1. hexagonal CoNiP: DFT-r2SCAN volume 10.6 Å³/atom
2. Ge1 Mo1 Se5 (space group P2_1/c, no. 14): r2SCAN+rVV10 volume 26.6 Å³/atom
3. Ca2 Cd1 Mg3 Ni1 S7 (space group R3m, no. 160): DFT-r2SCAN volume 19.0 Å³/atom
4. Al4 Cu1 Fe3 (space group I4/mmm, no. 139): DFT-PBEsol volume 11.8 Å³/atom
5. Be1 N2 Sn2 (space group P-4m2, no. 115): r2SCAN+rVV10 volume 14.5 Å³/atom
6. Bi1 Ga5 P4 (space group Pca2_1, no. 29): r2SCAN+rVV10 volume 21.6 Å³/atom
7. Mg11 O16 V5 (space group R-3m, no. 166): r2SCAN+U volume 9.5 Å³/atom
8. Ac1 S3 Sb1 (space group P2_1/c, no. 14): r2SCAN+rVV10 volume 25.9 Å³/atom
9. Ga2 S5 V2 (space group P-3m1, no. 164): DFT-r2SCAN volume 19.7 Å³/atom
10. ScTaS4 (space group P21/c), no spin: r2SCAN+rVV10 volume 20.6 Å³/atom
11. La2 O6 Tb1 Ti1 (space group P2_1/m, no. 11): r2SCAN+U volume 14.2 Å³/atom
12. Gd1 Ge1 Mn1 O6 Sr1 (space group P2_1, no. 4): r2SCAN+U volume 11.4 Å³/atom
13. Co2 Si2 Th1 (space group I4/mmm, no. 139), without spin polarization: DFT-r2SCAN volume 15.4 Å³/atom
14. Ge3 N4 Y2 (space group Pma2, no. 28): DFT-r2SCAN volume 14.8 Å³/atom
15. kagome CoSn: DFT-r2SCAN volume 17.1 Å³/atom
16. Ge4 Sn5 (space group P-3, no. 147): DFT-r2SCAN volume 29.5 Å³/atom
17. Ba2 Ge1 O6 Sn1 (space group Pnma, no. 62): DFT-r2SCAN volume 16.1 Å³/atom
18. Ac1 Ag1 Po2 (space group R-3m, no. 166): r2SCAN+rVV10 volume 35.1 Å³/atom
19. Ga2 Mn1 Si3 (space group Cmmm, no. 65): DFT-r2SCAN volume 17.9 Å³/atom
20. B3 Zr1 (space group P-3m1, no. 164): DFT-r2SCAN volume 9.9 Å³/atom
21. Bi1 Cu3 O4 (space group P1, no. 1): r2SCAN+rVV10 volume 13.3 Å³/atom
22. Mo1 N4 Zn4 (space group P2_1, no. 4): DFT-r2SCAN volume 12.6 Å³/atom
23. Au1 Ga2 In1 O6 (space group P2/m, no. 10): DFT-r2SCAN volume 11.2 Å³/atom
24. B1 N2 (space group Pa-3, no. 205): DFT-r2SCAN volume 5.9 Å³/atom